DFT results

TiTaSTe3 (P3m1) by r2SCAN+D3(BJ) → DOS within ~0.2 eV of EF 0.612 states/eV per atom
monoclinic FeGaI6 (Cm, No. 8) by rev-vdW-DF2 → formation energy per atom -0.6 eV/atom
tetragonal ordered Al2Sn0.5Si0.5Te (I-4, No. 82), -1% (001) biaxial strain by SOGGA11-X → calculated bandgap energy 3.0 eV
rhombohedral In4AlNSb4 (R3m, No. 160) by DFT-HSE06 → volume per atom 30 Å3/atom
Pd4ZnAg2 (Immm), on the lattice of Pd4Ag2Hg by DFT-HSE06 → DOS within ~0.2 eV of EF 0.259 states/eV per atom
trigonal Hf2Zr2CN3 (P3m1, No. 156), at 4.5 GPa by DFT-PBEsol → volume per atom 12 Å3/atom
CsAgF6 (R-3) by DFT-HSE06 (remark: doubtful) → hole effective mass (harmonic mean over directions) 6.276 m_e
cubic LiHfRhSn (F-43m, No. 216) by DFT-HSE06 → formation energy per atom -0.9 eV/atom
tetragonal Ba3GeO4 (P4/mmm, No. 123) by DFT-HSE06 → volume per atom 20 Å3/atom
Pb3SnS2Se2 (Pmm2), +0.5% uniaxial strain along [100] by DFT-HSE06 → calculated direct band gap 0.386 eV
trigonal CdGeSe (P3m1, No. 156) by rev-vdW-DF2 → volume per atom 23 Å3/atom
B2 CoAl (Pm-3m) by PET-OMat-S (machine-learned potential) → polycrystalline shear modulus in the Voigt-Reuss-Hill approximation 101.8 GPa, Hill Young's modulus EH 256.0 GPa, elastic stiffness constant C11 260.2 GPa, elastic stiffness constant C12 133.9 GPa, elastic stiffness constant C44 140.2 GPa, ν_VRH 0.258; vs measured: Young's modulus = 300 GPa (B2, 250 K)
tetragonal ordered Si0.5Ge0.5O2 (I-4, No. 82) by vdW-DF2 → elastic stiffness constant C33 66.41 GPa, elastic stiffness constant C44 25.38 GPa, ν_VRH 0.198, polycrystalline longitudinal sound velocity 4.612 km/s, polycrystalline shear wave velocity 2.829 km/s, ΘD (elastic) 369.9 K
tetragonal Nb8Ni (I4/mmm, No. 139) by MACE-MPA-0 (machine-learned potential) → polycrystalline shear modulus in the Voigt-Reuss-Hill approximation 33.87 GPa, Hill Young's modulus EH 95.74 GPa, elastic stiffness constant C11 258.3 GPa, elastic stiffness constant C12 152.6 GPa, elastic stiffness constant C13 145.1 GPa, elastic stiffness constant C33 258.9 GPa
hexagonal LaCdGa (P63/mmc, No. 194) by DFT-PBEsol → formation energy per atom -0.5 eV/atom
tetragonal RuPtCuAl6 (P4mm, No. 99) by MACE-MPA-0 (machine-learned potential) → polycrystalline shear modulus in the Voigt-Reuss-Hill approximation 54.67 GPa, Hill Young's modulus EH 142.6 GPa, elastic stiffness constant C11 222.4 GPa, elastic stiffness constant C12 45.02 GPa, elastic stiffness constant C13 75.89 GPa, elastic stiffness constant C33 261.3 GPa
C15 TaCo2 (Fd-3m) by LAK → net spin moment 1.2 μB/atom
monoclinic ordered Zr0.5Ti0.5SeS (P2/m, No. 10) by HSE06+D3 → calculated direct band gap 0.887 eV
trigonal MgCd5Se2Te4 (P3m1, No. 156) by PET-OMat-S (machine-learned potential) → polycrystalline shear modulus in the Voigt-Reuss-Hill approximation 13.26 GPa, Hill Young's modulus EH 35.54 GPa, elastic stiffness constant C11 55.36 GPa, elastic stiffness constant C12 29.87 GPa, elastic stiffness constant C13 24.83 GPa, elastic stiffness constant C33 62.62 GPa
orthorhombic MnFeGe (Pmmn, No. 59), at 6 GPa by DFT-HSE06 → DOS within ~0.2 eV of EF 0.406 states/eV per atom, electron spin polarization in an energy window around EF -24.33 %, largest atomic spin magnetic moment 4.018 Bohr magnetons
YCoFeGe2 (I-4m2) by DFT-r2SCAN → formation energy per atom -0.5 eV/atom
CsRbNiBr5 (Imm2), on the lattice of CsRbNiCl5 by DFT-r2SCAN → net spin moment 0.1 μB/atom
tetragonal Ba3EuTi4O10 (I4/mmm, No. 139) by DFT-PBEsol → bulk modulus 135 GPa
cubic CoPO (P213, No. 198) by DFT-PBEsol → hole effective mass (harmonic mean over directions) 2.078 m_e, polycrystalline shear modulus in the Voigt-Reuss-Hill approximation 111.6 GPa, Hill Young's modulus EH 280.9 GPa, elastic stiffness constant C11 421.8 GPa, elastic stiffness constant C12 79.93 GPa
triclinic ordered CuBS0.5Se1.5 (P1, No. 1) by DFT-PBEsol → volume per atom 16 Å3/atom
orthorhombic MoP2 (molybdenum diphosphide) (Cmc21, No. 36), at 6 GPa by DFT-r2SCAN → largest Mo–ligand distance in the first coordination shell 2.477 angstrom, relative volume variation -3.072 %
trigonal Ti3VC2P2 (P-3m1, No. 164), [0001] axis strained uniaxially by +3.6% by DFT-r2SCAN → lattice parameter a 3.120 angstrom, c lattice constant 23.38 angstrom, density ρ 4.727 g/cc, mean NN distance 2.227 angstrom, shortest V–X distance (X in the first shell) 2.111 angstrom, largest V–ligand distance in the first coordination shell 2.111 angstrom
tetragonal Cd4SnSe5 (I4/mmm, No. 139) by DFT-PBEsol → volume per atom 23 Å3/atom
orthorhombic La2WO6 (Pmn21, No. 31), (001)-plane biaxial strain: -2.25%, cell clamped out of plane by DFT-PBEsol → calculated direct band gap 2.928 eV
cubic cesium lead trichloride by GLLB-SC → CBM effective mass 0.31 m_e
rhombohedral Ga2B3NP4 (R3m, No. 160) by DFT-HSE06 (remark: doubtful: it includes the strain energy of another functional's geometry) → formation energy per atom 0.0 eV/atom
Mo3Pt12Al (P4/mmm) by WC → DOS within ~0.4 eV of EF 0.947 states/eV per atom, electron spin polarization in an energy window around EF 16.21 %, largest atomic spin magnetic moment 1.298 Bohr magnetons